[LDA, by the generalised Bloch theorem] Sr2FeAlO6 (space group P4/mmm): GBT spin-spiral energy gain ΔE vs. the lowest collinear state = 0.0 meV per magnetic atom
[LDA+U, by the generalised Bloch theorem] o-lutetium manganite: GBT spin-spiral energy gain ΔE vs. the lowest collinear state = 0.0 meV per magnetic atom